Computed values

Task: estimate the DFT-r2SCAN result for Ba2Bi2CsO7 (I4/mmm, No. 139).
Answer: ρ_calc 7.41 g/cm^3, energy above the convex hull of competing phases 19 meV per atom, cohesive energy 4.27 eV per atom and Fermi-level density of states 0.10 per eV per atom

Q: What does DFT-r2SCAN give for CuMnPt6 (Fm-3m, No. 225)?
A: The ρ_calc is 18.20 g/cm^3 and the cohesive energy is 5.46 eV per atom.

Task: estimate the r2SCAN+U result for Ag2Cu2O3 (I41/amd, No. 141).
Answer: ρ_calc 6.99 g/cm^3 and energy above the convex hull of competing phases -1 meV per atom

Task: estimate the r2SCAN+rVV10 result for InPt2Se3 (P-3m1, No. 164).
Answer: ρ_calc 9.73 g/cm^3, energy above the convex hull of competing phases 8 meV per atom, cohesive energy 4.34 eV per atom and Fermi-level density of states 0.26 per eV per atom